DFT results

At the N12 level, CuSe6Y3 (P-1) shows an average DOS within approximately ±0.2 eV of the Fermi level of 0.260 states/eV per atom, a G_Hill of 19.85 GPa, a VRH Young's modulus of 52.56 GPa, a polycrystalline Poisson's ratio ν (Hill average) of 0.324, a polycrystalline longitudinal elastic wave velocity vl of 3.720 km s⁻¹ and a transverse acoustic velocity vT in polycrystalline form of 1.899 km s⁻¹.
At the HSE06 level, C3Mo2Zr4 (P3m1) shows an average DOS within approximately ±0.2 eV of the Fermi level of 0.580 states/eV per atom.